DFT results

Compound & Symmetry & Theory & Result \\
\hline
EuC$_2$ (europium carbide) & I4/mmm & r2SCAN & EFG tensor eigenvalue V$_{zz}$ for Eu -12.7 ×10²¹ V/m²; quadrupole asymmetry parameter for europium 0.00; magnitude of the Eu quadrupole coupling constant 276 MHz; frequency of the uppermost Eu NQR line 82.9 MHz; EFG tensor eigenvalue V$_{zz}$ for C -6.80 ×10²¹ V/m²; quadrupole asymmetry parameter for carbon 0.00 \\
PtF3 & R-3 & r2SCAN & SOC-corrected cohesive energy 3.28 eV/atom \\